| compound | symmetry | case | method | me* [mₑ] |
|---|---|---|---|---|
| ZnSnO2 | P4mm | 1 GPa | PBE+D3+U | 0.48 |